Simulation summary

compound  system  functional  remark  result
substitutional O_N in a TiN(111)/o-Hf0.5Zr0.5O2/TiN(111) stack  6-fold Ti-coordinated site in the electrode, 3.5 Å from interface 1, 6.3×10¹³ cm⁻²  HSE  one site in one model; run without spin; not checked against measurements  formation energy at the Fermi energy of the electrode, using O2 and N2 molecules as chemical potential references -1.60 eV
O vacancy (V_O) in an MIM stack of monoclinic ZrO2(010) with TiN(001) electrodes, 5.5 more O atoms/nm²  distance to the outermost electrode plane 4.2 Å, interface 2, in ZrO2 (monoclinic), coordination 3 Zr, sheet density 9.2×10¹³ cm⁻²  HSE  one site in one model; not checked against measurements  defect formation energy at the electrode Fermi level, referenced to O2 molecules 4.32 eV; scavenging energy of this site's O into the electrode onto an inner N site, the displaced N moving towards or into the interface (negative if favorable) 3.40 eV; energy change on transferring O from this site to a pre-existing N vacancy in the gate metal (negative if favorable) -0.13 eV; energy change on moving this site's O atom to the closer interface (negative if energetically favorable) 2.72 eV
V_O in TiN(111)/a-HfO2/TiN(111) with 5.2×10¹⁴ cm⁻² extra O  interface 1, a-HfO2 side, 5.5 Å from the electrode's surface plane, site bonded to 4 Hf, 8.6×10¹³ /cm²  r²SCAN  one site in one model; includes a wider rearrangement of the stack; not checked against measurements  defect formation energy at the electrode Fermi level, referenced to O2 molecules 5.44 eV; reaction energy for O scavenging from this site by the electrode, interstitial incorporation in its interior (negative = exothermic) 6.53 eV; energy change on transferring O from this site to a pre-existing N vacancy in the gate metal (negative if favorable) 0.55 eV; energy change on moving this site's O atom to the closer interface (negative if energetically favorable) -0.31 eV
La_Mo in Mo(110)/a-Al2O3/Mo(110) (O excess of 6.2 nm⁻²)  outermost electrode layer at interface 1, site coordinated by 6 Mo + 3 O, 8.9×10¹³ cm⁻²  LAK  one site in one model; not checked against measurements  formation energy at the electrode's Fermi level (against double hcp La and bcc Mo) -0.97 eV
an O vacancy in a stack of amorphous SiO2 between Ru(0001) electrodes with 1.1 more O per nm²  2.0 Å from the electrode's outer plane at interface 1, at a site bonded to 1 Ru + 1 Si, 10.5×10¹³ per cm²  GGA-PBEsol  one site in one model; not checked against measurements  defect formation energy at the electrode Fermi level, referenced to O2 molecules 3.42 eV; reaction energy for O scavenging from this site by the electrode, interstitial incorporation in its interior (negative = exothermic) 4.35 eV; energy change on moving this site's O atom to the closer interface (negative if energetically favorable) 0.15 eV
Si on Mo's site in a stack of monoclinic HfO2(010) between Mo(110) electrodes with 5.6 more O per nm²  in the electrode's outer plane at interface 1, at a site bonded to 9 Mo + 2 O, 9.4×10¹³ per cm²  r²SCAN  one site in one model; includes another atom's leaving its site; includes a wider rearrangement of the stack; not checked against measurements  formation energy at the electrode's Fermi level (against Si and bcc Mo) -0.74 eV
N vacancy in a stack of amorphous Al2O3 sandwiched between TaN(001) electrodes  6-fold Ta-coordinated site in the electrode, 4.4 Å from interface 1, 8.0×10¹³ cm⁻²  HSE  one site in one model; includes a wider rearrangement of the stack; not checked against measurements  defect formation energy at the electrode Fermi level, referenced to N2 molecules 0.30 eV
O vacancy in a stack of amorphous Al2O3 sandwiched between TiN(001) electrodes  mixed Al/Ti site (3 Al, 1 Ti), 2.2 Å from the electrode's outermost plane at interface 1, 8.6×10¹³ cm⁻²  GGA-PBEsol  one site in one model; includes a wider rearrangement of the stack; not checked against measurements  defect formation energy at the electrode Fermi level, referenced to O2 molecules 6.27 eV; scavenging energy of this site's O into the electrode onto an inner N site, the displaced N moving towards or into the interface (negative if favorable) 7.44 eV; energy change on transferring O from this site to a pre-existing N vacancy in the gate metal (negative if favorable) 1.97 eV; energy change on moving this site's O atom to the closer interface (negative if energetically favorable) 1.49 eV
H on O's site in a stack of amorphous Al2O3 between W(110) electrodes with 6.2 more O per nm²  mixed Al/W site (1 Al, 3 W), 1.5 Å from the electrode's outermost plane at interface 1, 8.8×10¹³ cm⁻²  r²SCAN  one site in one model; the defect moves or rebonds away from this site; not checked against measurements  formation energy at the Fermi energy of the electrode, using H2 and O2 molecules as chemical potential references 3.94 eV
Al on Hf's site in a stack of monoclinic HfO2(010) between Pt(111) electrodes  3.1 Å from the electrode's outer plane at interface 1, in the monoclinic HfO2, at a site bonded to 7 O, 9.4×10¹³ per cm²  HSE  one site in one model; the defect moves or rebonds away from this site; run without spin; a hybrid's energy for a metal is a doubtful reference; not checked against measurements  ΔHf at the electrode Fermi level vs. fcc Al and hcp Hf 2.14 eV
C on O's site in a stack of amorphous HfO2 between TaN(001) electrodes  mixed Hf/Ta site (3 Hf, 1 Ta), 2.1 Å from the electrode's outermost plane at interface 1, 8.0×10¹³ cm⁻²  GGA-PBEsol  one site in one model; not checked against measurements  energy to form the defect with electrons exchanged at the electrode Fermi level and atoms with graphite and free O2 molecules 5.01 eV
interstitial H in a stack of monoclinic HfO2(010) between W(110) electrodes with 5.6 more O per nm²  N = 9.4×10¹³ cm⁻², 1.3 Å from the electrode's outermost plane at interface 1  GGA-PBEsol  one site in one model; not checked against measurements  defect formation energy at the electrode Fermi level, referenced to H2 molecules -0.62 eV
substitutional Y at the Si site in an amorphous SiO2 stack between Mo(110) electrodes with 1.8 extra O/nm²  interface 1, a-SiO2 side, 3.9 Å from the electrode's surface plane, site bonded to 4 O, 8.9×10¹³ /cm²  GGA-PBEsol  one site in one model; the defect moves or rebonds away from this site; includes a wider rearrangement of the stack; not checked against measurements  formation energy at the electrode's Fermi level (against hcp Y and Si) -3.55 eV
O on N's site in a stack of amorphous Ta2O5 between TiN(001) electrodes  6-fold Ti-coordinated site in the electrode, 4.2 Å from interface 1, 8.6×10¹³ cm⁻²  r²SCAN  one site in one model; not checked against measurements  formation energy at the Fermi energy of the electrode, using O2 and N2 molecules as chemical potential references -1.76 eV
Al on Hf's site in a stack of amorphous HfO2 and amorphous SiO2 between TiN(001) electrodes with 1.7 more O per nm²  2.4 Å from the electrode's outer plane at interface 1 (with the amorphous HfO2), at a site bonded to 1 N + 6 O, 8.6×10¹³ per cm²  HSE  one site in one model; a hybrid's energy for a metal is a doubtful reference; not checked against measurements  ΔHf at the electrode Fermi level vs. fcc Al and hcp Hf 1.21 eV
interstitial F in a W(001)/orthorhombic Hf0.5Zr0.5O2/W(001) stack  N = 7.5×10¹³ cm⁻², 1.9 Å from the electrode's outermost plane at interface 1  GGA-PBEsol  one site in one model; not checked against measurements  defect formation energy at the electrode Fermi level, referenced to F2 molecules -4.36 eV